1. Ru(CH3C(O)CHC(CH2)O)* → Ru* + CH3C(O)CHC(CH2)O* on Ru(10-15): harmonic transition-state theory on optB88-vdW//rev-vdW-DF2 (remark: the same calculation in rev-vdW-DF2 missed its lab check on barriers; no saddle, and the path may rise further) log10(kf/s⁻¹) at 200 °C 2.3, log10(kf/s⁻¹) at 300 °C 4.2, log10(kf/s⁻¹) at 400 °C 5.5, log10 of the reverse rate constant in s⁻¹ at 300 °C, per site at unit coverages 6.3
2. elementary step CH3C(CH)N* + * → CH3CN* + CH* on Mo(110): harmonic transition-state theory on RPBE//rev-vdW-DF2 log10(kf/s⁻¹) at 200 °C 6.4, log10(kf/s⁻¹) at 300 °C 7.6, log10(kf/s⁻¹) at 400 °C 8.4, log10 of the reverse rate constant in s⁻¹ at 300 °C, per site at unit coverages 0.8